hydroxylated (0001) slab of hexagonal La₂O₃ (OH coverage: 10.0 nm⁻²), N atom (in C6H19N3OTa; bonded to 2 C and Ta; accepting an H bond from O; one of 2 alike) of the adsorbed product of the step O-Ta(NMe2)4* + H2O → O-Ta(NMe2)3(OH)* + HNMe2 (earlier: Ta(NMe2)5 binds at O-H and loses NMe2 as HNMe2), surface coverage 0.83 nm⁻²; PBEsol ΔSCF on r2SCAN+rVV10 geometries (remark: its lab check passed, but had no case like this; one of several forms of this termination; the surface is metastable, as it has a lower form; the product may have lower forms; a little less sure, as it converged slowly); binding energy E_b of the nitrogen 1s level with respect to the vacuum level of the surface without adsorbates (calibrated to one measured line): 401.53 eV
Ru(0001) with a quarter monolayer of atomic oxygen adsorbed at hcp hollows in a (2×2) arrangement, N atom (bonded to H and 2 C, and to Ru of the surface) of intact adsorbed HNEtMe, surface coverage 0.99 nm⁻²; RPBE ΔSCF on r2SCAN+rVV10 geometries (remark: its lab check passed, but had no case like this); binding energy of the N 1s photoemission line (zero at the Fermi level, calibrated using one measured line): 399.65 eV
TiN(111) slab capped by a complete layer of NH in place of the next N plane, surface N atom (bonded to H and 3 Ti, and to B of the adsorbate; donating 2 H bonds to N; 0.2 Å above the adsorbate-free surface's top heavy atom) beside intact adsorbed BF3, surface coverage 1.08 nm⁻²; r2SCAN ΔSCF on r2SCAN+rVV10 geometries (remark: its lab check passed, but had no case like this; an idealized termination); binding energy of the N 1s photoemission line (zero at the Fermi level, calibrated using one measured line): 397.19 eV; N 1s chemical shift referenced to the substrate's own N 1s line: -0.03 eV; N 1s BE shift from the substrate line (initial-state part only): -0.86 eV; core-hole screening contribution to the N 1s BE shift relative to the substrate signal: 0.83 eV
amorphous HfO2 with 6.7 OH per nm², N atom (in C6H18N3Zr; bonded to 2 C and Zr; one of 3 alike) of the adsorbed product of the step O-H* + Zr(NMe2)4 → O-Zr(NMe2)3* + HNMe2, coverage 0.84 per nm²; r2SCAN ΔSCF on r2SCAN+rVV10 geometries (remark: its lab check passed, but had no case like this; one small patch, and a learned potential made the glass; the product may have lower forms); binding energy E_b of the nitrogen 1s level with respect to the vacuum level of the surface without adsorbates (calibrated to one measured line): 401.83 eV
β-Si3N4(0001) with 6.0 NH2 and 6.0 NH per nm², N atom (in a molecule with no bond to the surface; bonded to H, N and C; donating an H bond to N) of intact adsorbed benzotriazole, coverage 0.67 per nm²; r2SCAN ΔSCF on r2SCAN+rVV10 geometries (remark: its lab check passed, but had no case like this); binding energy E_b of the nitrogen 1s level with respect to the vacuum level of the surface without adsorbates (calibrated to one measured line): 404.66 eV; N 1s chemical shift referenced to the substrate's own N 1s line: 4.24 eV; N 1s BE shift from the substrate line (initial-state part only): 3.65 eV; core-hole screening contribution to the N 1s BE shift relative to the substrate signal: 0.59 eV
clean (10-10)-oriented AlN surface, N atom (in C10H24N3W; bonded to 2 C and W, and to Al of the surface) of reacted W(NtBu)2(NMe2)2 (split into C10H24N3W (on Al and N) and C2H6N (on Al)), surface coverage 0.59 nm⁻²; HSE06 ΔSCF on r2SCAN+rVV10 geometries (remark: its lab check passed, but had no case like this; other products may be lower); binding energy E_b of the nitrogen 1s level with respect to the vacuum level of the surface without adsorbates (calibrated to one measured line): 404.01 eV; N 1s chemical shift referenced to the substrate's own N 1s line: 2.88 eV
bare Ge(100) in the p(2×2) buckled-dimer reconstruction, N atom (in C6H18N3Sn; bonded to 2 C and Sn) of the adsorbed product of the step Sn(NMe2)4 → Sn(NMe2)3* + NMe2*, surface coverage 0.78 nm⁻²; HSE06 ΔSCF on r2SCAN+rVV10 geometries (remark: its lab check passed, but had no case like this; the product may have lower forms); binding energy E_b of the nitrogen 1s level with respect to the vacuum level of the surface without adsorbates (calibrated to one measured line): 403.41 eV
hydroxylated anatase TiO2(001), with 4.7 terminal OH per nm², N atom (in C4H13N2Si; bonded to 2 C and Si) of the adsorbed product of the step O-H* + SiH(NMe2)3 → O-SiH(NMe2)2* + HNMe2, coverage 0.78 per nm²; PBEsol ΔSCF on r2SCAN+rVV10 geometries (remark: its lab check passed, but had no case like this; the real surface's full reconstruction is left out; the product may have lower forms); binding energy E_b of the nitrogen 1s level with respect to the vacuum level of the surface without adsorbates (calibrated to one measured line): 404.03 eV
pristine NiSi(010) in the Pnma setting with b as the smallest lattice parameter, N atom (bonded to 2 H and C, and to Si of the surface) of intact adsorbed tBuNH2, surface coverage 0.89 nm⁻²; r2SCAN ΔSCF on r2SCAN+rVV10 geometries (remark: its lab check passed, but had no case like this; the thin slab distorts; the surface is metastable, as it has a lower form); binding energy of the N 1s photoemission line (zero at the Fermi level, calibrated using one measured line): 400.61 eV
α-cristobalite SiO2(101) with 2.4 OSiMe3 and 2.4 OH per nm², N atom (in a molecule with no bond to the surface; bonded to H, C and N; donating an H bond to O) of intact adsorbed 1,2,4-triazole, coverage 0.61 per nm²; HSE06 ΔSCF on r2SCAN+rVV10 geometries (remark: its lab check passed, but had no case like this; one of several forms of this termination); binding energy E_b of the nitrogen 1s level with respect to the vacuum level of the surface without adsorbates (calibrated to one measured line): 406.28 eV